Calculated properties

We ran r2SCAN on LaVO4 in I41/a and found that its elastic constant C33 is 187.8 GPa, its elastic constant C44 is 50.52 GPa, its polycrystalline Poisson's ratio ν (Hill average) is 0.341, its speed of sound (longitudinal, polycrystalline) is 6.177 km s⁻¹, its polycrystalline transverse sound velocity is 3.032 km s⁻¹ and its elastic-constant Debye temperature TD is 426.2 K.
We ran PBEsol on Ba₃La₆CoIr₂ in #162 and found that its elastic constant C33 is 28.19 GPa, its elastic constant C44 is 8.19 GPa, its polycrystalline Poisson's ratio ν (Hill average) is 0.298, its speed of sound (longitudinal, polycrystalline) is 2.423 km s⁻¹, its polycrystalline transverse sound velocity is 1.299 km s⁻¹ and its elastic-constant Debye temperature TD is 130.0 K.